First-principles data

## gaseous SnEtCl, name: chloro(ethyl)tin
ωB97M-V//ωB97X-D3(BJ) results
cation relaxation energy (E_relaxed − E_neutral geometry): -0.34 eV
anion relaxation energy (E_relaxed − E_neutral geometry): -0.15 eV

## H at a subsurface interstitial site of Ir(100), 1.7 H atoms/nm², most stable site 2.15 to 4.3 Å deep
RPBE on rescaled rev-vdW-DF2 geometries results
remark: the same calculation in rev-vdW-DF2 missed its lab check on pure metals; the real surface reconstructs, unlike this one
energy change per hydrogen atom absorbed from H2 gas (negative if energy is released): 1.03 eV

## polar orthorhombic Hf0.5Zr0.5O2 (Pca2₁) with N on 6.25% of anion sites, charge-compensated by vacancies on 3.12% of O sites, stress-free, one quasi-random Hf16Zr16O58N4 cell, uniform polarization reversal with the polar and spacer layers swapping roles
r²SCAN+rVV10 results
remark: this method missed its lab check; real films switch at far lower fields
intrinsic coercive field from max. dE/dP along the path, forward switching: 6.1 MV/cm
intrinsic coercive field from max. dE/dP along the path, backward switching: 3.3 MV/cm

## PH3 adsorbed on Si0.5Ge0.5(100), with OH on each dimer's Si and H on its Ge, on alternate sides of the row, coverage 0.82 per nm², intact
r²SCAN+rVV10 results
remark: one random arrangement of the alloy
surface preparation energy (distortion to the adsorption geometry): 0.02 eV
adsorbate contribution to the deformation energy: 0.01 eV
interaction energy of the strained adsorbate and surface in the distortion/interaction analysis: -0.36 eV
nonlocal correlation contribution to the adsorption energy (dispersion): -0.11 eV
ΔZPE_ads: 0.05 eV
highest adsorbate harmonic frequency: 2429 cm^-1